Simulation summary

When the reaction O-H* + AlMe3 → O-AlMe2* + CH4 (first ligand exchange) on hydroxylated m-HfO2 ((-111)) with surface densities of 2.3 terminal OH, 2.3 bridging OH and 2.3 H2O per nm² (lateral cell area of 1.31 nm²) is calculated with r²SCAN+rVV10, the length of the newly formed Al-O bond in the product is 1.85 Å.
We ran r²SCAN+rVV10 on the reaction O-AlMe2* + AcOH → O-AlMe(OAc)* + CH4 (co-reactant's ligand exchange; following O-H* + AlMe3 → O-AlMe2* + CH4; the grafted Al is bonded to one O and one OH of the surface) on α-cristobalite SiO2(101) with 4.9 single silanols per nm² (1.63 nm² cell) and found that its new Al-O bond length in the product is 1.89 Å.
We ran r²SCAN+rVV10 on the reaction O-H* + AlMe3 → O-AlMe2* + CH4 (first ligand exchange) on chlorinated α-Al2O3(0001) (terminal Cl density 5.1 nm⁻², bridging OH density 5.1 nm⁻²) (lateral cell size 1.37 nm²) and found that its new Al-O bond length in the product is 1.86 Å.